amorphous Ga-Zn oxide (Ga:Zn = 5:1), Ga atom (with a share of the trapped electrons; neighbours O at 1.92, 1.93 and 1.96 Å; nearest metal Ga at 2.39 Å; 3.39 Å from the defect) at interstitial H (charge -1; as a hydroxyl; nearest metals Ga at 2.5 Å, Ga at 2.5 Å, Ga at 2.5 Å, Zn at 2.6 Å and Ga at 3.2 Å) by r2SCAN ΔSCF (remark: not checked against measurements; a learned potential made the glass; metals trap two of the electrons; without the cell's charged background, about 0.2 eV higher per unit of positive charge) => core-electron binding energy shift ΔCEBE of Ga 2p from the Ga mean in the defect-free film -0.14 eV
the gas-phase dissociation S(OH)(OtBu) → S(OH) + OtBu by r2SCAN-D4//ωB97X-D3(BJ) (remark: not checked against measurements) => bond strength (BDE, 0 K) 2.64 eV
MgO [Fm3̄m], complex of a H interstitial and a Ga dopant on a Mg site, charge 0, atom: Ga with 1 H at 1.46 Å and 3 O at 1.93 Å, part of the defect by HSE06 ΔSCF on r2SCAN geometries (remark: such values missed their lab check, which had only other elements) => ΔEB(Ga 2p) relative to Ga_Mg (q = +1) -0.91 eV
pristine Au(111), ordered monolayer of the carboxylic acid C7H6O2 (R-COOH → RCOO* + ½ H2, R = phenyl), grafting density 3.92 molecules/nm², 2 per simulation cell by r2SCAN+rVV10 on rev-vdW-DF2 geometries (remark: not checked against measurements; without the herringbone reconstruction) => monolayer formation energy per molecule from the uncoated substrate and the vapor (negative values favorable) -0.11 eV, work function Φ of the uncoated substrate 5.30 eV
vacuum-separated ZrO₂ (001) slab containing 6 cation layers and constructed from the monoclinic structure (space group P21/c), 2 × 1 lateral supercell, no passivation, In_Zr ×2 and V_O ×1 per 54 Å² cell, dopants in the outermost cation plane by r2SCAN on r2SCAN+rVV10 geometries (remark: the same calculation in r2SCAN+rVV10 missed its lab check; the doped film is only metastable with the dopants in the middle) => segregation energy of indium relative to the middle of the film, negative if favourable -0.782 eV per In
3C-SiC [F-43m], Ag on Si's site, 3C polytype, charge -1, spin 1, about C3v symmetry, nucleus: Si with 4 C at 1.81 to 1.90 Å, 3.8 Å from the atom with the most spin, mean of 3 alike by HSE06 (remark: the isotropic part lacks core polarization) => ²⁹Si HFC Axx (principal value of smallest magnitude) -3.42 MHz, intermediate-magnitude principal value of the ²⁹Si hyperfine tensor -3.49 MHz, silicon-29 hyperfine interaction along the principal axis of strongest coupling -4.63 MHz
rock-salt PbSe [Fm3̄m], Mg interstitial by r2SCAN+rVV10 => Bader charge on Mg for defect charge state q = +2 1.64 e
heavily doped InAs (F-43m) with 3.12% substitution of In by Ca ([Ca] = 5.6×10²⁰ cm⁻³), ordered neutral dopants, r2SCAN+rVV10 lattice parameters of the pristine host, spin-orbit coupling neglected by TASK on r2SCAN geometries (remark: not checked against measurements) => hole–dopant scattering potential (rms matrix element × cell volume) for states 0.52 Å⁻¹ apart and 0.24 eV from the band edge 43 eV Å³
H-covered Si(111), reaction GeH3SiH3(g) + H* → SiH3* + GeH4(g) (exchange with a surface group; the molecule's Si atom gives one of its own H atoms to the leaving group, and takes the surface's) at a surface Si atom, 1.15 nm² cell by transition-state theory on HSE06-D3(BJ)//r2SCAN+rVV10 with a ωB97M-V cluster correction (remark: not checked against measurements) => log_10 r for barrier crossing from the gas phase (r in s⁻¹ per unoccupied site, p = 1 Torr, T = 400 °C) -10.1, log_10 r for barrier crossing from the gas phase (r in s⁻¹ per unoccupied site, p = 1 Torr, T = 600 °C) -7.2, log_10 r for barrier crossing from the gas phase (r in s⁻¹ per unoccupied site, p = 1 Torr, T = 800 °C) -5.3, log_10 r for barrier crossing from the gas phase (r in s⁻¹ per unoccupied site, p = 1 Torr, T = 1000 °C) -4.0, log_10 k(400 °C) for barrier crossing by the adsorbed reactant (k in s⁻¹) -1.9, log_10 k(600 °C) for barrier crossing by the adsorbed reactant (k in s⁻¹) 1.4
ferroelectric orthorhombic HfO₂, complex of the O vacancy and a Si dopant on a Hf site, charge +1, spin 1/2, on the O site with 4 Hf at a mean 2.18 Å, about C1 symmetry, nucleus: Hf with 7 O at 2.06 to 2.24 Å, 3.77 Å from the atom with the most spin by HSE06 (remark: hardly checked against measurements for such a metal; the electron may be partly the host's own; the orbital term is left out, and may be large; the isotropic part lacks core polarization) => hafnium-177 hyperfine interaction tensor eigenvalue closest to zero 12.2 MHz, ¹⁷⁷Hf principal hyperfine coupling constant (middle by magnitude) 12.3 MHz, largest-magnitude principal value of the ¹⁷⁷Hf hyperfine tensor 13.8 MHz
the gas-phase ligand exchange W(CH3)3F3 + Al(CH3)3 → W(CH3)4F2 + Al(CH3)2F by r2SCAN-D4//ωB97X-D3(BJ) (remark: not checked against measurements) => H(TS) − ΣH(isolated starting reactants) at 298 K for step 1 of 2 on the singlet path -52.4 kJ mol⁻¹
wurtzite GaN, complex of a Sc dopant on a Ga site and a F dopant on a N site, M_tot = 1 μ_B at q = +1, M_tot = 0 μ_B at q = 0 by HSE06 (remark: one charge is never the lowest (negative U); it has rearranged away from the named sites) => ΔQ (+1/0) 4.53 amu^½ Å, maximum atomic displacement between charge states +1 and 0 0.57 Å
HfS₂ monolayer on a polar CuBiP₂S₆ monolayer, √3×√3 on 1×1, 30° twist, polar layer lattice-matched by strain, its polarization P directed away from HfS₂, contact at its Cu-free surface by optB86b-vdW (remark: not checked against measurements; this method probably binds layers somewhat too strongly) => energy per unit area required to separate the layers 20.57 meV/Å^2
the gas-phase dissociative ionization e⁻ + SbMe2(NEt2) → SbMe(NEt2) + CH3⁺ + 2 e⁻ by B2GP-PLYP-D3(BJ)//ωB97X-D3(BJ) (remark: not checked against measurements) => thermodynamic energy threshold E_thr at 0 K 12.13 eV
monoclinic Ga₂O₃, complex of the O vacancy and a S dopant on an O site, energetically preferred configuration in each charge state by DD-r2SCAN (remark: the pair may not be bound; not checked against measurements) => lowest principal value of the force dipole tensor at defect charge q = +4, Fermi level at the top of the valence band (positive when it dilates the crystal) 9.0 eV, intermediate principal component of the defect elastic dipole in charge state +4, Fermi energy at the valence-band maximum, positive for a defect that expands the host 17.4 eV, highest principal component of the elastic dipole tensor, P_max (charge state +4, Fermi level at the valence band maximum, positive for expansion of the host) 35.0 eV
zinc-blende ZnSe [F4̄3m], Pd interstitial, chemical potentials referenced to the elemental phases by rev-vdW-DF2 with HSE06 band edges (remark: a lower state may be missing; not checked against measurements) => defect formation energy at mid-gap 1.62 eV, preferred defect charge q with the electron chemical potential at mid-gap 0.00 e